We ran HSE06 hybrid DFT on A15 SnV₃ (Pm3̄n, no. 223) (ε_[110] = -1.5%, uniaxial) (remark: without LO-TO splitting) and found that its maximum zone-center phonon frequency (no LO-TO splitting) is 270 cm^-1.